Calculated properties

* fcc Ag, Al substitutional (AlAg), 1 out of 27: r²SCAN+D3(BJ) substitution energy -0.05 eV
* MgZn3SeTe3 (Cm): HSE06 computed E_g^dir 1.915 eV, hole effective mass (harmonic mean over directions) 0.315 m_0
* Nb3Si2 (P4/mbm, #127), Au incorporated on the Si sublattice (AuSi), 1 out of 12: rVV10 (remark: doubtful: it includes the strain energy of another functional's geometry) substitution energy 1.21 eV
* Ti2FeSi2(100) slab (P4/mbm, #127), 9.0 Å slab: r²SCAN+rVV10 (remark: doubtful) DOS near E_F (about ±0.2 eV) 0.610 states/eV per atom, spin polarization P close to the Fermi level -9.39 %, largest single-site spin moment (m_max) 2.594 μ_B
* AlHf2Si2 (Immm, #71): HISS computed electronic band gap 0.00 eV
* In6Zr (Fm-3m, #225), Mg incorporated on the In sublattice (MgIn), 1 out of 24: r²SCAN+SOC (remark: doubtful: it includes the strain energy of another functional's geometry) substitution energy -0.38 eV
* SnCuCa(100) slab (P4/nmm, #129), 4.4 Å slab: PBEsol (remark: doubtful) DOS near E_F (about ±0.2 eV) 0.608 states/eV per atom
* Mg4CsP2As (P4/mmm, #123), Ge incorporated on the As sublattice (GeAs), 1 out of 4: PBEsol substitution energy 1.78 eV